Within r²SCAN with HSE06's shift, a-Ge$_{31}$As$_{19}$Te$_{28}$Se$_{22}$ (at.%) (remark: a learned potential made the glass; this method failed a lab check: Tauc gap, between like materials) is found to have a calculated optical gap E$_{opt}$ from Tauc extrapolation of 0.726 eV.